DFT results

PtB (P3̄m1) by HSE => calculated Eg 0.00 eV
InTi₄GeC₂ (P6̄m2), (112̄0) surface, 4.6 Å thick film by r²SCAN => calculated Eg 0.00 eV
Fe₇Si (I4/mmm), (100) surface, 5.9 Å thick film by r²SCAN => calculated Eg 0.00 eV
Al₃Cu₂Rh (P3̄m1) by r²SCAN => calculated Eg 0.00 eV